Task: estimate the RPBE//r2SCAN+rVV10 result for the reaction NH3(g) → N(surface) + 3/2 H2(g) on clean Al(110) surface after uptake of 13.3 N atoms/nm² (0.90 nm² cell) (remark: r2SCAN+rVV10 missed its lab check; a rebuilt layer, which a real surface needn't reach).
Answer: average ΔE of reaction over the coverage range from zero to the present coverage -0.82 eV

Task: estimate the r2SCAN+rVV10 result for the reaction HF(g) → HF(surface, split or whole) on rearranged form of amorphous HfO2 with F, after adsorbing 5.0 HF per nm² (1.20 nm² cell) (remark: not checked against measurements; a rebuilt layer, which a real surface needn't reach; one patch of a glass that a learned potential made).
Answer: average ΔE of reaction over the coverage range from zero to the present coverage -1.33 eV and avg. reaction energy, initial coverage 3.3 nm⁻², final coverage as stated -1.15 eV